DFT results

Task: estimate the hybrid DFT (HSE06) result for AgMnO8P2 [P-1, #2].
Answer: calculated bandgap energy 0.88 eV

Q: What does DFT (r2SCAN) give for recoil-free γ-ray resonance absorption by iridium-193 in IrRhTi [P63/mmc, #194]?
A: The δIS (Ir, rel. to Ir metal) is 0.61 mm/s.

Q: What does DFT (r2SCAN) give for Co14FeGe [P4/mmm, #123]?
A: The ρλ product along the least favorable axis is 12.3 ×10⁻¹⁶ Ω m² and the spin polarization P of the electric current is 66 %.

Q: What does DFT (r2SCAN) give for HfNb3Mn8 [Cm]?
A: The average atomic basin volume of hafnium from Bader analysis is 14.8 Å³, the average atomic basin volume of niobium from Bader analysis is 16.8 Å³ and the average atomic basin volume of manganese from Bader analysis is 14.3 Å³.

Task: estimate the DFT (r2SCAN) result for PTi2 [I4/mmm, #139].
Answer: Ti-3d N(EF) per eV per Ti atom 0.73 and P-3p N(EF) per eV per P atom 0.065

Task: estimate the r²SCAN+rVV10 result for La2RhS [Cmcm].
Answer: G-modulus 31.6 GPa, Young's modulus 84.1 GPa, Poisson's ratio σ 0.33, crystal density 6.95 g cm⁻³, bulk modulus B 82.4 GPa and A^U 1.0

Task: estimate the DFT (r2SCAN) result for Ba3Bi2InO9 [P-3m1, #164].
Answer: elastic stiffness constant C11 225 GPa, elastic stiffness constant C12 77.1 GPa, elastic stiffness constant C13 83.6 GPa, elastic stiffness constant C33 220 GPa, elastic stiffness constant C44 79.9 GPa and elastic stiffness constant C14 -8.4 GPa

Q: What does r²SCAN+U give for Al2Li3MnO6 [P-1, #2]?
A: The electron effective mass at 12° from [10−1] is 1.7 mₑ, the electron effective mass at 13° from [101] is 9.6 mₑ and the effective mass of electrons at an angle of 7° to the crystallographic b axis is 15 mₑ.

Task: estimate the r²SCAN+rVV10 result for β-mercurous molybdate.
Answer: convex hull distance ΔE_hull 20 meV/atom, atomization energy per atom 4.08 eV atom⁻¹, crystal density 7.67 g cm⁻³ and DFT+SOC formation energy -1.374 eV atom⁻¹

Task: estimate the r²SCAN shifted to the HSE06 gap result for BeCrEr3S7 [P63, #173].
Answer: long-wavelength refractive index 2.63, electronic contribution to the dielectric constant 6.91, refractive index n (λ = 589 nm) 2.94, birefringence Δn at long wavelengths 0.064, refractive-index anisotropy at 589 nm 0.193 and threshold energy for direct absorption of 1 per micrometer 2.14 eV

Q: What does DFT (r2SCAN) give for CdF5RbTl2 [Immm, #71]?
A: The hole effective mass along the c axis is 0.84 mₑ, the mh* along b is 1.6 mₑ and the m*h,a is 4.2 mₑ.

Task: estimate the DFT (r2SCAN) result for CuMg2Zn [Cmcm, #63].
Answer: ρλ product along the least favorable axis 19.4 ×10⁻¹⁶ Ω m²